First-principles data

With a hydrogen-like model (on r2SCAN's band mass), we obtain for the F vacancy (V_{F}) in In₆TlO₉F₃ in P1 (remark: a hydrogen-like estimate) a defect's donor level by DD-RSH-CAM, below the conduction-band bottom of 0.01 eV and a defect's deepest level by DD-RSH-CAM, from the nearer band edge of 0.01 eV.
With r2SCAN, we obtain for Ag₂O in Fd-3m a density of 3.63 g/cm³, an energy above competing phases of 229 meV/atom and a cohesive energy of 2.78 eV/atom. When Ag2O (Pn-3m) is measured, the cohesive energy is 849.32 kJ/mol (298 K). When Ag2O (cubic, Pn-3m) is measured, the density is 7.14 g/cm³ (289.65 K).